Within PBEsol, MgTiPtPd [F-43m] is found to have a lowest zone-center optical phonon frequency (negative if imaginary) of 90.49 cm-1.
Within HSE06, RbAlPH [P6₃mc] is found to have a calculated energy gap of 2.98 eV.
NbTaS3Se [P3m1] was studied in r2SCAN+rVV10, where its lowest zone-center optical phonon frequency (negative if imaginary) equals 28.14 cm-1.
Within MACE-MPA-0 (machine-learned potential), Cu₂AsTe [P-6m2] is found to have a mean atomic volume of 18.5 Å3/atom.